Computed values

* α-Al2O3, Si replacing O (SiO): G0W0@r2SCAN + r2SCAN relaxation energies (remark: the host's gap may be too narrow; not converged with the cell's size; not checked against measurements) (1+/0) level relative to the valence band maximum 5.62 eV, (0/1−) level relative to the valence band maximum 6.44 eV, (1−/2−) level relative to the valence band maximum 7.45 eV
* B20 PtAl (P213), r2SCAN structure: PBEsol + Boltzmann transport with a constant mean free path (remark: not checked against measurements) orbital magnetoresistance with the field perpendicular to the current (three-axis average, field × mean free path = 100 T nm) 1.7 %, orbital magnetoresistance with the field perpendicular to the current (three-axis average, field × mean free path = 1000 T nm) 71 %, longitudinal orbital MR (three-axis average, field × mean free path = 100 T nm) 0.40 %, longitudinal orbital MR (three-axis average, field × mean free path = 1000 T nm) 11 %
* an isolated pair of neutral Li and B atoms, lowest electronic state found, classical scattering by the repulsive part of the potential, by centre-of-mass energy: scalar-relativistic CCSD(T) (remark: not checked against measurements) cross section for momentum transfer at an energy of 100 eV 0.730 Å², cross section for momentum transfer at an energy of 300 eV 0.303 Å², cross section for momentum transfer at an energy of 1000 eV 0.0867 Å², cross section for momentum transfer at an energy of 3000 eV 0.0209 Å²
* *CH2C(CH)C(CH2)O + *O → *CH2C(C)C(CH2)O + *OH on Ru(10-11): rev-vdW-DF2 C-H bond length in the transition state (breaking bond) 1.40 Å, H···O distance in the TS geometry (bond making) 1.18 Å, TS imaginary mode frequency with a frozen slab (absolute value) 1286 cm^-1, net Bader charge on the adsorbate in the activated complex -1.64 e, ZPE(TS) − ZPE(reactant state) -0.14 eV
* C (Fd-3m), in tension along [100], other stresses relaxed: r2SCAN stored elastic energy at 1% elongation 1.8 meV atom⁻¹, stored elastic energy at 2.5% elongation 11.7 meV atom⁻¹, stored elastic energy at 5% elongation 46.1 meV atom⁻¹, stored elastic energy at 7.5% elongation 102.0 meV atom⁻¹, stored elastic energy at 10% elongation 177.9 meV atom⁻¹, stored elastic energy at 12.5% elongation 272.4 meV atom⁻¹
* the reaction SiF3N(CH3)2* → SiF2N(CH3)2* + F* on Si-terminated NiSi2(111): RPBE//rev-vdW-DF2 (remark: DFT didn't follow the whole path; the reactant is unbound in this method, so this means little) activation energy from the adsorbed reactant 0.99 eV
* the gas-phase dissociative ionization e⁻ + VCl3(SH) → VCl3 + SH⁺ + 2 e⁻: B2GP-PLYP-D3(BJ)//ωB97X-D3(BJ) (remark: not checked against measurements) thermochemical threshold at 0 K 12.92 eV
* amorphous form of In2O3, O atom (bonded to 4 In; 3.33 Å from the defect) at an O vacancy (charge 0; the missing O was bonded to 4 In; nearest metals In at 1.6 Å, In at 2.1 Å, In at 2.1 Å and In at 2.7 Å): r2SCAN (remark: such values missed their lab check; a learned potential made the glass; it may ionize in a larger cell) ¹⁷O C_Q 1.80 MHz, EFG tensor asymmetry 0.27
* densified SiO2 glass, one H2O molecule, at the TS, bottleneck of one cell, ring = 6 Si + 6 O, d(bottleneck center–nearest atom) = 2.13 Å in the unperturbed host, guest–host d_min = 1.92 Å for H···O: r2SCAN+rVV10 (remark: the glass is a bond-switching model) highest harmonic eigenfrequency of the guest with the glass immobilised 3820 cm^-1, 2nd highest harmonic frequency of the guest (host atoms fixed) 3660 cm^-1, 3rd largest harmonic wavenumber of the guest species with the host immobilized 1630 cm^-1, 4th highest harmonic eigenfrequency of the guest with the glass immobilised 630 cm^-1, 5th highest harmonic eigenfrequency of the guest with the glass immobilised 550 cm^-1, 6th highest harmonic eigenfrequency of the guest with the glass immobilised 460 cm^-1
* amorphous Si2N2O with 1.7 NH2, 3.4 OH and 3.4 NH per nm², reaction N-H* + Hf(NEtMe)4 → N-Hf(NEtMe)3* + HNEtMe (Hf(NEtMe)4 = tetrakis(ethylmethylamido)hafnium), 1.18 nm² cell: ωB97M-V//r2SCAN+rVV10 (remark: not checked against measurements; its edge-sharing tetrahedra may be unusually reactive; one patch of a glass that a learned potential made; the gaseous product is hardly bound there; the slab has a lower form) reaction energy from the separated reactants to the adsorbed products -1.32 eV
* wurtzite OZn, Cu replacing Zn (CuZn), charge 0, spin 1/2, about Cs symmetry, nucleus: O with 3 Zn at 1.96 to 1.98 Å and 1 Cu at 1.99 Å, 1.99 Å from the atom with the most spin, mean of 2 alike: r2SCAN on HSE06 geometries (remark: its structure isn't quite that of the measured centre) site spin magnetisation (Voronoi-cell integration) 0.040 electrons
* the reaction SiClI2* → SiClI* + I* on Si-terminated CoSi2(111): rev-vdW-DF2 (remark: not checked against measurements) reaction energy with each species adsorbed separately -0.40 eV
* hydrogen-covered Si(001)-(2×1) surface, apart from the reaction site, with one gallium atom directly underneath that site, reaction Si2H6(g) → SiH3* + SiH3* (dissociative adsorption) at the two atoms of one dimer (bare Si and bare Si), in-plane supercell area 2.36 nm²: RPBE//r2SCAN+rVV10 (remark: r2SCAN+rVV10 missed its lab check on barriers) activation energy from the adsorbed state 0.39 eV, TS energy vs. separated reactants 0.71 eV, reverse barrier 2.02 eV, overall energy barrier (largest rise from any state to a later one) 0.71 eV
* O vacancy in amorphous Al2O3 stack with TaN(001) electrodes and 4.8 extra O per nm², d = 2.0 Å from the electrode's outermost plane, interface 2, 1 Al + 1 Ta coordination, 8.0×10¹³ cm^-2: LAK (remark: one site in one model; only metastable here; includes a wider rearrangement of the stack; not checked against measurements) formation energy at the metal gate Fermi level, chemical potential from O2 molecules 6.09 eV, O scavenging energy with the electrode interior taking up this site's O interstitially (negative = energy gain) 4.63 eV, energy to move O from this site to the nearer interface (negative if favorable) 2.95 eV
* reaction Ir(EtCp)(cod)* → Ir(cod)* + (EtCp)* on Ir(111) precovered with 5.6 NH per nm², 1.61 nm² cell, cod: 1,5-cyclooctadiene: r2SCAN+rVV10//rev-vdW-DF2 (remark: the same calculation in rev-vdW-DF2 missed its lab check on clean surfaces' barriers; the layer has a lower arrangement that the search missed; the layer rearranges into a higher form than its reference, and a lower one may exist; the search may have missed a lower arrangement of the layer; the path may rise further; only an estimate, as no saddle converged) activation energy from the adsorbed reactant 2.08 eV, transition-state energy referenced to the vapour-phase reactant 0.67 eV
* gaseous Hf(NEt2)2, name: bis(diethylamido)hafnium: ωB97M-V//ωB97X-D3(BJ) (remark: more diffuse functions might bind the anion more) Hf 5d weight in the excess-electron MO of the relaxed anion 92 %, fraction of the relaxed anion's excess-electron orbital outside the occupied free-atom shells 6 %, RMS radius of the excess-electron orbital in the relaxed anion 1.8 Å
* Ta-site Ir in amorphous Ta50N32O18, site-averaged: RPBE on r2SCAN geometries (remark: not checked against measurements; a learned potential made the glass) E_f of the substitutional defect relative to bulk Ir and bulk Ta 1.40 eV
* amorphous In-Ga-Zn-O (In:Ga:Zn = 5:1:6), Zn atom (bonded to 4 O; 2.96 Å from the defect) at an O vacancy (charge +2; the missing O was bonded to 2 In and 2 Zn; nearest metals Zn at 2.3 Å, In at 2.4 Å, Zn at 2.5 Å, In at 2.6 Å and Zn at 3.0 Å): HSE06 on r2SCAN geometries (remark: such values missed their lab check; a learned potential made the glass) ⁶⁷Zn quadrupolar coupling constant C_Q 18.3 MHz
* SiH3 adsorbed on Rh(211), slab cell with a surface area of 1.07 nm²: optB88-vdW//rev-vdW-DF2 (remark: at best metastable in rev-vdW-DF2) mean formation energy per adsorbate at 0.9 per nm², against SiH4(g) and H2(g) -2.31 eV
* initially bare Pt(110), after adsorbing 9.2 Cl per nm², removal of one surface atom as PtCl4(g), 0.87 nm² cell: rev-vdW-DF2//r2SCAN+rVV10 (remark: not checked against measurements; an upper bound) removal energy at the easiest site found, with any ligands taken from the surface 4.27 eV
* aqueous cleavage of the As-O bond of As(OH)2-OAs(OH)2 (a cluster model of the native oxide of a III-V compound of As) by water, in neat water with 3 additional explicit waters, associative route: r2SCAN-D4/SMD//B3LYP-D4 (remark: this method missed its lab check; no saddle was found, so a constrained structure stands in for it; in ωB97M-V/SMD it lies below a neighboring minimum, so is no barrier from that side) ΔG(isolated reactants → transition state 2) for cleavage of the As–O bond at 25 °C 70.6 kJ mol⁻¹
* t-Hf0.5Zr0.5O2:Dy (P42/nmc) with 18.8% Dy on the cation sublattice and 4.69% charge-compensating V_O on the O sublattice, σ = 0, single SQS configuration, Hf13Zr13Dy6O61: PBEsol (remark: not checked against measurements; the tetragonal cell is distorted, and is tetragonal only on average; nearer to cubic than to tetragonal; 4f levels left out) computed VBM–CBM gap (counting any defect levels) 3.89 eV
* Si substituting for Ni at the metastable form of the coincidence interface of Si-terminated NiSi2(111) with N-terminated TiN(111), most stable site, antisite density one per 0.88 nm², cells matched 7:12 at the surfaces, in-plane twist 10.9°, TiN strains -2.8% and -2.8%: r2SCAN (remark: an idealized interface, with no sites tried inside the TiN; the clean interface may be only metastable) closest Si-N contact of the antisite atom 1.88 Å, closest Si-Ni contact of the antisite atom 2.28 Å, distance from the Si antisite atom to the nearest other Si atom 2.38 Å, Bader charge of the antisite Si atom 0.81 e, Voronoi cell volume of the Si antisite atom 13.4 Å3
* tetragonal SiTa2 (I4/mcm), Cl at an interstitial site (Cl_{i}): PBEsol (remark: not checked against measurements) formation energy relative to the most stable Cl site in the extreme Ta-rich limit, where a native defect has zero formation energy 3.67 eV, formation energy relative to the most stable Cl site in the extreme Si-rich limit, where a native defect has zero formation energy 2.52 eV, formation energy relative to the most stable Cl site, at the midpoint of the chemical potential range 1.74 eV